AlInGaTe2S2 (Pm) by PBE (remark: doubtful: the cell and its end members may not have kept one structure) -> energy of mixing from In2GaTe2S2 and Al2GaTe2S2 in the Pm structure 12.35 meV/atom